DFT results

Within r2SCAN+U, UScBa$_{2}$O$_{6}$ (Fm$\bar{3}$m, cubic) (remark: the magnetic order is undecided) is found to have a net moment of 0.00 μB/atom.
Within DFT-PBE, HfScSi (I4/mmm, tetragonal) is found to have a net moment of 0.00 μB/atom.
HfBeO$_{3}$ (R$\bar{3}$c, rhombohedral) was studied in DFT (r2SCAN), where its net moment equals 0.00 μB/atom.
Within r2SCAN+rVV10, CuAgK$_{2}$O$_{4}$ (Amm2, orthorhombic) is found to have a net moment of 0.00 μB/atom.
Within DFT-PBE, Be$_{2}$MgRb$_{2}$S$_{4}$ (C222, orthorhombic) is found to have a net moment of 0.00 μB/atom.
AcTe$_{2}$S (Cmcm, orthorhombic) was studied in optB86b-vdW, where its net moment equals 0.00 μB/atom.
PtEuSi$_{2}$ (Cmcm, orthorhombic) was studied in DFT (r2SCAN), where its net moment equals 0.00 μB/atom.
Sc2PtSi (Fm-3m) was studied in DFT (r2SCAN), where its net moment equals 0.00 μB/atom.
TlAuSe (P63/mmc) was studied in r2SCAN+rVV10, where its net moment equals 0.00 μB/atom.
TlKCs$_{2}$F$_{6}$ (Fm$\bar{3}$m, cubic) was studied in hybrid DFT (HSE06), where its net moment equals 0.00 μB/atom.
Sn$_{2}$Au$_{7}$K$_{4}$ (R$\bar{3}$m, rhombohedral) was studied in DFT (r2SCAN), where its net moment equals 0.00 μB/atom.
Within DFT (r2SCAN), Co$_{2}$SrAsN (Cmcm, orthorhombic) is found to have a net moment of 0.00 μB/atom.